Computed values

| compound | symmetry | functional | bulk modulus K [GPa] |
|---|---|---|---|
| O₈Sn₃Zr | P2₁2₁2 | PBEsol | 178 |